Task: estimate the HSE06 + SOC result for holes in In₂O(PO₄) [P1̄].
Answer: 300 K Seebeck coefficient when doped to 1e+18 carriers per cubic centimeter 695 μV/K, 300 K Seebeck coefficient when doped to 1e+19 carriers per cubic centimeter 497 μV/K, 300 K Seebeck coefficient when doped to 1e+20 carriers per cubic centimeter 300 μV/K and 300 K Seebeck coefficient when doped to 1e+21 carriers per cubic centimeter 111 μV/K

Task: estimate the r2SCAN result for Ho2SiO5 [P21/c] (at 600 K).
Answer: lattice thermal conductivity along the a axis 1.4 W/m·K, κ_L,b 1.8 W/m·K and κ_ph ∥ c 1.8 W/m·K

Q: What does r2SCAN give for HoAgTe2 [P-421m]?
A: The ordinary refractive index is 3.193 and the n_c is 3.059.

Q: What does HSE06 + SOC give for electrons in CuAlTeSe [I2₁2₁2₁]?
A: The 600 K Seebeck coefficient when doped to 1e+18 carriers per cubic centimeter is -375 μV/K, the 600 K Seebeck coefficient when doped to 1e+19 carriers per cubic centimeter is -190 μV/K and the 600 K Seebeck coefficient when doped to 1e+20 carriers per cubic centimeter is -66 μV/K.

Task: estimate the HSE06 + SOC result for holes in half-Heusler ThRhSb.
Answer: 900 K Seebeck coefficient when doped to 1e+18 carriers per cubic centimeter 680 μV/K, 900 K Seebeck coefficient when doped to 1e+19 carriers per cubic centimeter 519 μV/K, 900 K Seebeck coefficient when doped to 1e+20 carriers per cubic centimeter 332 μV/K and 900 K Seebeck coefficient when doped to 1e+21 carriers per cubic centimeter 181 μV/K

Task: estimate the r2SCAN result for Ba₂La₄CuPtO₁₀ [Cmmm] (remark: without LO-TO splitting).
Answer: top zone-centre optical mode 698 cm^-1

Task: estimate the r2SCAN result for NaYP₂S₆ [P1̄].
Answer: temperature coefficient of the valence band edge at room temperature (fixed lattice) 0.49 meV/K, zero-point shift ΔE_VBM without lattice expansion 124 meV and valence band edge shift at room temperature (fixed lattice) 225 meV

Task: estimate the r2SCAN+U result for InVO(PO₄) [P1̄] (at T = 600 K).
Answer: median mean free path Λ of thermal energy carriers 21 nm, median phonon group velocity (heat-carrying modes) 3.1 km/s and median lifetime of heat-carrying phonons 5.9 ps

Q: What does HSE06 give for M-SbOF?
A: The electronic part of the relative permittivity (ε_el) is 3.62, the refractive index is 1.90, the refractive index anisotropy (Δn) is 0.117, the normal-incidence reflectivity from ε_∞ is 0.097 and the electronic contribution to the polarizability is 5.38 Å³ per formula unit.

Q: What does HSE06 + SOC give for holes in Rh(SO₄)F [P1̄]?
A: The 600 K Seebeck coefficient when doped to 1e+18 carriers per cubic centimeter is 785 μV/K, the 600 K Seebeck coefficient when doped to 1e+19 carriers per cubic centimeter is 587 μV/K, the 600 K Seebeck coefficient when doped to 1e+20 carriers per cubic centimeter is 389 μV/K and the 600 K Seebeck coefficient when doped to 1e+21 carriers per cubic centimeter is 195 μV/K.

Task: estimate the r2SCAN+rVV10 result for Sr₂CuO₂Br₂ [I4/mmm].
Answer: c_V(298 K) 0.368 J g⁻¹ K⁻¹

Q: What does r2SCAN give for the Ge 3d core level of YbRu2Ge2 [I4/mmm] (reference: germanium, in space group 227)?
A: The E_B referred to the Fermi level is 28.22 eV, the core-level shift (CLS) is -1.14 eV, the initial-state core-level shift is -0.89 eV and the BE shift due to core-hole screening is -0.25 eV.